We ran r²SCAN+rVV10 on tetrakis(dimethylamido)molybdenum adsorbed on amorphous Al2O3 surface bearing 7.2 OH groups per nm² (1.11 nm² cell) (remark: a lower, reacted state exists; a structure isn't fully relaxed; one patch of a glass that a learned potential made; the slab has a lower form) and found that its nearest-neighbour distance from the molecule's N to surface Al is 1.99 Å, its nearest-neighbour distance from the molecule's N to surface H is 2.12 Å, its maximum Mo-N bond elongation upon adsorption is 12 % and its net Bader charge of the adsorbed molecule is 0.02 e.